Calculated properties

Formula, Theory, Remark, Result
"InP(110)/InGaAs₂(112) [zincblende (110)] stack, lattice match 2", r²SCAN+rVV10, -, work of separation 1.61 J m⁻²; shortest interfacial contact distance 2.38 Å; interfacial dipole shift 0.05 eV
TbHg(110)/HfS₂(0001) stack, r²SCAN+rVV10, this method failed a lab check: work of separation, work of separation 1.37 J m⁻²
P-3m1 Pr2O2S(01-11) on Cmcm BaZnOS(010), r²SCAN+rVV10, -, work of separation 0.59 J m⁻²; shortest interfacial contact distance 2.89 Å; interface dipole potential step ΔV -0.43 eV
Sn(110)/ScAlCO(011̄2) stack, r²SCAN+rVV10, this method failed a lab check: work of separation, work of separation 1.34 J m⁻²
ZnCr₂O₄(100)/BaSrTi₂O₆(110) [perovskite (100)] stack, r²SCAN+rVV10, -, work of separation 2.14 J m⁻²; shortest interfacial contact distance 1.90 Å; interface dipole potential step ΔV 1.44 eV
Cu₂CdSiS₄(110)/SnO₂(100) stack, r²SCAN+rVV10, -, work of separation 0.44 J m⁻²; shortest interfacial contact distance 2.12 Å; interface dipole potential step ΔV -1.02 eV
Ni₃Sn₄(201̄)/YCuS₂(001) stack, r²SCAN+rVV10, this method failed a lab check: work of separation, work of separation 0.72 J m⁻²
Pd₂Si(112̄1) with an Al₃Sc(111) overlayer, r²SCAN+rVV10, this method failed its lab check, work of separation 2.86 J m⁻²; work of adhesion (capped at twice the metal surface energy) 2.86 J m⁻²; contact angle θ 25 degrees
Pt₆Si₅(001)/TiTe₂(0001) stack, r²SCAN+rVV10, -, work of separation 0.90 J m⁻²; shortest interfacial contact distance 2.63 Å; CPD 0.16 eV
PdCoO₂(011̄2) with an Ag(001) overlayer, r²SCAN+rVV10, -, work of separation 1.54 J m⁻²; work of adhesion (capped at twice the metal surface energy) 1.54 J m⁻²; contact angle θ 79 degrees; interfacial spacing d 1.94 Å
Nb₃Au(100)/YRh₂(100) stack, r²SCAN+rVV10, -, work of separation 4.90 J m⁻²; shortest interfacial contact distance 2.68 Å; CPD -0.37 eV
Mo₂B(101)/YPo(100) stack, r²SCAN+rVV10, -, work of separation 2.52 J m⁻²; shortest interfacial contact distance 2.54 Å; CPD 0.71 eV
ErSb(100)/TiIr₃(100) stack, r²SCAN+rVV10, -, work of separation 3.06 J m⁻²; shortest interfacial contact distance 2.65 Å; CPD -1.03 eV
Al-ended Nb₂AlC(0001) with a W(110) overlayer, r²SCAN+rVV10, -, work of separation 4.50 J m⁻²; work of adhesion (capped at twice the metal surface energy) 4.50 J m⁻²; contact angle θ 81 degrees; interfacial spacing d 2.17 Å
MnPt(110)/La₃TaO₇(100) stack, r²SCAN+rVV10, this method failed a lab check: work of separation, work of separation 1.21 J m⁻²
Cu₂HgSiTe₄(001)/PbSe(100) stack, r²SCAN+rVV10, -, work of separation 0.53 J m⁻²; shortest interfacial contact distance 2.41 Å; interface dipole potential step ΔV 0.43 eV
NbGe₂(0001)/TiW(111) [bcc (111)] stack, r²SCAN+rVV10, -, work of separation 4.70 J m⁻²; shortest interfacial contact distance 2.54 Å; CPD 0.93 eV
polar orthorhombic hafnia-type ZrO₂(110) with an Os(0001) overlayer, r²SCAN+rVV10, this method failed a lab check: a work of adhesion's change between two substrates, work of separation 1.95 J m⁻²; work of adhesion (capped at twice the metal surface energy) 1.95 J m⁻²; contact angle θ 118 degrees
TiAl(101) on Ti2N(110) (anti-rutile structure), r²SCAN+rVV10, -, work of separation 3.04 J m⁻²; work of adhesion (capped at twice the metal surface energy) 3.04 J m⁻²; contact angle θ 61 degrees; interfacial spacing d 1.85 Å
P-1 In4Sn3O12(001) on C2/c Y2SiO5(11-1), r²SCAN+rVV10, -, work of separation 1.78 J m⁻²; shortest interfacial contact distance 2.02 Å; interface dipole potential step ΔV 1.20 eV
I4/mmm MoSi2(001) on Amm2 BaTiO3(100), r²SCAN+rVV10, this method failed a lab check: work of separation, work of separation 1.66 J m⁻²
Pd₂₀Te₇(101̄1)/Nb₃B₂(100) stack, r²SCAN+rVV10, -, work of separation 3.96 J m⁻²; shortest interfacial contact distance 2.21 Å; CPD 0.80 eV
Ba₂ZnO₃(001)/Ca₂SnO₄(111) stack, r²SCAN+rVV10, -, work of separation 1.67 J m⁻²; shortest interfacial contact distance 2.10 Å; interface dipole potential step ΔV -0.73 eV
WS₂(0001)/BaSiO₃(001) stack, r²SCAN+rVV10, -, work of separation 0.34 J m⁻²; shortest interfacial contact distance 3.11 Å; interface dipole potential step ΔV 0.37 eV